Calculated properties

We ran vdW-DF on orthorhombic GeTiO4 (space group Cmmm) and found that its lowest optical phonon frequency at Γ (imaginary shown as negative) is 50.25 cm^-1.
When tetragonal CsIn4I5 (space group I4/m) is calculated with PBEsol, the lowest optical phonon frequency at Γ (imaginary shown as negative) is 12.25 cm^-1, the mean clamped-ion dielectric constant is 6.515 and the static refractive index n(0) averaged over directions is 2.552.
When tetragonal MnAgZnIn (space group P4mm) is calculated with HSE06, the lowest optical phonon frequency at Γ (imaginary shown as negative) is 74.53 cm^-1.
We ran HSE06 on FeAlH6 (space group R-3) and found that its lowest optical phonon frequency at Γ (imaginary shown as negative) is 221.2 cm^-1.
When orthorhombic Ga3AlP2As2 (space group Pmm2) (at 1 GPa) is calculated with PBEsol, the lowest optical phonon frequency at Γ (imaginary shown as negative) is 67.53 cm^-1.
When half-Heusler HfPtGe (+1.2% [001] uniaxial strain) is calculated with r²SCAN, the lowest optical phonon frequency at Γ (imaginary shown as negative) is 167.7 cm^-1, the κ_l,avg (300 K) is 17.69 W/m·K, the phonon thermal conductivity perpendicular to the c-axis at 300 K is 17.72 W/m·K, the lattice contribution to the c-axis thermal conductivity at 300 K is 17.62 W/m·K and the average κ_L at 300 K (isotopically pure) is 18.26 W/m·K.
When cubic CuZnGe (space group F-43m) (in the AuZnGe lattice) is calculated with rev-vdW-DF2, the lowest optical phonon frequency at Γ (imaginary shown as negative) is 105.9 cm^-1.
When monoclinic ZrIr2SSe5 (space group Cm) is calculated with rVV10, the lowest optical phonon frequency at Γ (imaginary shown as negative) is 62.63 cm^-1.
We ran PBEsol on tetragonal Sr2PtAu (space group P4/mmm) and found that its lowest optical phonon frequency at Γ (imaginary shown as negative) is 57.50 cm^-1, its phonon-induced electrical resistivity parallel to the basal plane at 300 K is 12.79 uOhm cm, its phonon-induced electrical resistivity in the c direction at 300 K is 13.97 uOhm cm, its EPC constant λ is 0.269 and its conduction-electron mean free path at 300 K is 12.45 nm.
We ran PBEsol on Mo2RhAg (space group Pmmm) and found that its lowest optical phonon frequency at Γ (imaginary shown as negative) is 108.2 cm^-1.
When rhombohedral Lu2PbI2 (space group R-3m) (biaxial ε_∥ = -2.25%, (0001) plane) is calculated with rVV10, the lowest optical phonon frequency at Γ (imaginary shown as negative) is 53.95 cm^-1.
We ran r²SCAN on trigonal Fe7Al2 (space group P-3m1) (at 6 GPa) and found that its lowest optical phonon frequency at Γ (imaginary shown as negative) is 130.8 cm^-1.